Computed values

compound; space group; method; ρph(77 K) from Ziman's resistivity formula [micro-ohm cm]
orthorhombic HfNb2C2; #71; the Boltzmann equation for a metal (r2SCAN, scaled by Ziman's formula, with PBEsol's spin-orbit correction); 1.95
Pd7Tl; Fm-3m; the Boltzmann equation for a metal (r2SCAN, scaled by Ziman's formula, with PBEsol's spin-orbit correction); 4.18